DFT results

compound	case	method	result
rock salt MgO	aluminum-for-magnesium substitution next to a magnesium vacancy, charge +1, spin 1, about C2v symmetry, nucleus: Mg with 6 O at 2.04 to 2.15 Å, 2.15 Å from the atom with the most spin, mean of 4 alike	r²SCAN on HSE06 geometries	²⁵Mg quadrupolar coupling constant CQ 2.25 MHz; ∫(ρ↑ − ρ↓) dV over the atom's Voronoi cell -0.005 electrons
alpha-Al₂O₃	magnesium-for-aluminum substitution next to a zirconium-for-aluminum substitution, charge -1, spin 1/2, about C1 symmetry, nucleus: Mg with 6 O at 1.92 to 2.13 Å, part of the defect, 2.83 Å from the atom with the most spin	hybrid DFT (HSE06)	²⁵Mg quadrupolar coupling constant CQ -4.48 MHz; asymmetry parameter η 0.73; ∫(ρ↑ − ρ↓) dV over the atom's Voronoi cell 0.004 electrons